DFT results

compound, case, functional, remark, result
4-atom Re cluster on β-Si₃N₄(10-10) with 4.5 NH₂ and 4.5 NH per nm², "lowest-energy geometry found, no chemical reaction with the support", r2SCAN+rVV10, this method missed its lab check; may include a change of the surface itself; rests on an intact structure that is metastable against reacting with the surface, binding energy per atom against isolated adatoms (positive if bound) 3.40 eV; energy to detach one atom as an isolated adatom 5.44 eV; energy per atom relative to the bulk metal 3.80 eV; binding energy per atom against free atoms (positive if bound) 4.16 eV; energy to split into adsorbed clusters of 2 and 2 atoms 5.55 eV
3-atom Re cluster on α-cristobalite SiO₂(101) with 4.9 F per 100 Å², "lowest-energy geometry found, no chemical reaction with the support", rev-vdW-DF2, the same calculation in r2SCAN+rVV10 missed its lab check; rests on an intact structure that is metastable against reacting with the surface; a cluster changed between flat and heaped in this method, binding energy per atom against isolated adatoms (positive if bound) 2.71 eV; energy per atom relative to the bulk metal 5.22 eV; binding energy per atom against free atoms (positive if bound) 2.86 eV